When Zn<sub>4</sub>Sn<sub>2</sub>SeS<sub>3</sub>Cl<sub>8</sub> in Pm, no. 6 is calculated with r2SCAN+rVV10, the B<sub>0</sub> is 22 GPa. When LuCuCdZnTe<sub>4</sub> in R3m, no. 160 is calculated with r2SCAN+rVV10, the B<sub>0</sub> is 51 GPa. We ran r2SCAN on Bi<sub>7</sub>Pt<sub>10</sub>O<sub>24</sub> in P1, no. 1 and found that its B<sub>0</sub> is 130 GPa. When Cd2SeS in Pmc21 is calculated with r2SCAN, the B<sub>0</sub> is 56 GPa.